| Compound | Symmetry | System | Theory | Remark | Result | experiment |
|---|---|---|---|---|---|---|
| zinc-blende aluminum arsenide | - | - | MS2 | - | calculated E_gap 1.84 eV | band gap = 2.2 eV (zinc blende, 300 K) |
| monoclinic Mo₄SSe₇ | Cm | - | MACE-MPA-0+D3(BJ) (machine-learned potential) | - | volume 19.9 Å³ per atom | - |
| TiO | P-6m2 | (11-20) surface, 5.6 Å film | DFT-PBEsol | - | work function Φ 3.81 eV | TiO (phase not stated): work function = 4.7 eV (photoemission spectroscopy) |
| monoclinic Zr₄PtZn (100) | C2/m | 16.1 Å thick film | DFT (LDA) | doubtful: the cell's symmetry or starting geometry may have kept it from a lower structure | work function Φ 4.28 eV | - |